DFT results

When Mo substituting for Ge in L12 Ni3Ge (Pm-3m) (11.1% Mo) is calculated with DFT (LDA), the mean density of states in a window of roughly ±0.4 eV centred on EF is 0.628 states/eV per atom.

We ran DFT (LDA) on Sc2TiMnSi2 (P-4m2) (remark: doubtful) and found that its mean density of states in a window of roughly ±0.4 eV centred on EF is 0.851 states/eV per atom, its spin polarization P close to the Fermi level is -4.41 % and its maximum spin magnetic moment on a single atom is 1.878 Bohr magnetons.

When VFe4Al3 (P4/mmm, no. 123) is calculated with DFT-r2SCAN, the mean density of states in a window of roughly ±0.4 eV centred on EF is 0.660 states/eV per atom, the spin polarization P close to the Fermi level is -61.12 % and the maximum spin magnetic moment on a single atom is 0.947 Bohr magnetons.

When a neutral Ti-on-Nb antisite (next to 2 Cu, 8 Nb and 4 Ti) in TiNb2Cu (P4mm) (32-atom cell) is calculated with r2SCAN+SOC, the mean density of states in a window of roughly ±0.4 eV centred on EF is 1.019 states/eV per atom.

When Y4InS2 (P21/m, no. 11) is calculated with HSE12s, the mean density of states in a window of roughly ±0.4 eV centred on EF is 0.522 states/eV per atom.

When a neutral vacant tungsten site (14-fold site) in W8Cr (I4/mmm, no. 139) (supercell of 27 atoms) is calculated with DFT-PBEsol, the mean density of states in a window of roughly ±0.4 eV centred on EF is 0.586 states/eV per atom.

When Hf4BN2 (Cmcm) is calculated with AM05, the mean density of states in a window of roughly ±0.4 eV centred on EF is 0.382 states/eV per atom.

When Hf2TiC3 (P-3m1) is calculated with BEEF-vdW, the mean density of states in a window of roughly ±0.4 eV centred on EF is 0.160 states/eV per atom.

We ran DFT-PBEsol on a neutral gallium antisite on the palladium site in MnPd2Ga (P4/mmm, no. 123) (supercell of 32 atoms) and found that its mean density of states in a window of roughly ±0.4 eV centred on EF is 0.539 states/eV per atom, its spin polarization P close to the Fermi level is -51.80 %, its net μ_spin per cell is 31.63 Bohr magnetons and its maximum spin magnetic moment on a single atom is 3.775 Bohr magnetons.

We ran r2SCAN-L on AgCu2TiS4 (I-42m, no. 121) and found that its mean density of states in a window of roughly ±0.4 eV centred on EF is 0.681 states/eV per atom.

We ran r2SCAN+rVV10 on a neutral platinum antisite on the sulfur site (site 2 of 4) in NbSnPt2S8 (C2/m, no. 12) (supercell of 24 atoms) (remark: doubtful: the average over energy may be far from the value at the Fermi level itself, and can even change the other way) and found that its mean density of states in a window of roughly ±0.4 eV centred on EF is 0.206 states/eV per atom.

When a niobium atom occupying a palladium lattice site in TiPdGe (P-62m, no. 189) (with 11.1% niobium) is calculated with DFT-r2SCAN, the mean density of states in a window of roughly ±0.4 eV centred on EF is 0.558 states/eV per atom.